Simulation summary

Formula  Symmetry  System  Functional  Remark  Computed band gap [eV]  experiment
Pd3TeSe5  R3  -  LAK  -  0.00  -
MgScTi4Ni6  I4/mmm  -2.4% uniaxial strain along [110], other dimensions held  PBEsol  -  0.00  -
NbPd2  Immm  at 3 GPa  HSE12s  -  0.00  -
TaPt$_3$Se$_8$  C2/m, #12  at 2 GPa  rVV10  -  0.00  -
RbRaF$_6$  P3, #143  -  HSE06  -  0.00  -
AgCu$_2$PSe$_4$  P$\bar{4}$2m, #111  -  TASK  -  0.71  -
MnNi$_4$Ge$_6$  I$\bar{4}$2m, #121  -  GAM  doubtful: it relaxed to a cell whose proportions differ from the given one's by over 8%  0.00  -
C2H6Br5SeTa  Cmc21  -  DD-r²SCANH  -  3.99  -
Au$_5$AgSb  P4/mmm, #123  -3% biaxial strain in the (100) plane  HSE06  -  0.00  -
SrRhAg$_2$F$_8$  I$\bar{4}$m2, #119  -  PBEsol  -  0.00  -
Fe$_6$TlSn  P4/mmm, #123  -  r2SCAN  -  0.00  -
CH3N3O2Se  P-1  -  PBEsol+D3(BJ)  -  3.64  -
Ag$_3$PSe$_4$  Pmn2$_1$, #31  +3% biaxial strain in the (001) plane  PBEsol  -  0.21  -
anti-K2NiF4-type Ca$_4$Bi$_2$O  -  +1.5% uniaxial strain along [100], other dimensions held  HSE12  -  1.68  -
MgScNO  Pbcm, #57  at 3 GPa  DD-r²SCANH  -  3.32  -
PO$_2$  P2$_1$/c, #14  -  DD-r²SCANH  -  7.98  -
GaVO$_4$  I4$_1$/amd, #141  -  PBEsol  -  3.03  -
Ru$_3$Pd$_3$Al$_5$Sn  Cmm2, #35  -0.5% biaxial strain in the (001) plane  r2SCAN  -  0.00  -
Nb$_2$Se$_5$  Pmmn, #59  -  HSE06+D3(BJ)  -  0.77  -
MgTiN$_2$  Pnma, #62  -  HSE06  -  1.65  -
KMgBiI$_6$  P312, #149  +0.5% biaxial strain in the (0001) plane  r2SCAN  -  3.12  -
TiPd  P4/nmm  -  MN15-L  -  0.00  -
Ge3Si  Pmma  -  WC  -  0.21  -
stannite-type Cu$_2$ZnSnSe$_4$  -  -  HSE06  -  0.63  Cu2ZnSnSe4 (kesterite, I-4): band gap = 1.0 eV (approximate value)
Hf$_6$ZrTiN$_2$  P4/mmm, #123  P4/mmm order with 67% unlike pairs  HSE06  -  0.00  -
SiO$_2$  P2$_1$2$_1$2$_1$, #19  -  HSE06  -  7.40  SiO2 (phase not stated): band gap = 9.2 eV
Rb$_2$CuAgHfTe$_4$  C222, #21  at 4 GPa  SCAN0  -  2.53  -
C$_5$H$_5$N$_3$O  P$\bar{1}$, #2  -  HSE06+D3(BJ)  -  3.77  -
CsKCa$_2$P$_2$  P4mm, #99  -  HSE06  -  2.13  -
Pt$_5$Zn$_3$  Cmmm, #65  -  HSE06  -  0.00  -
Mg2Hg3SeSTe3  C2221  -  r²SCAN+D4  -  0.62  -
TiFe$_2$In  P4/mmm, #123  spins up-up-down-down  WC  -  0.00  -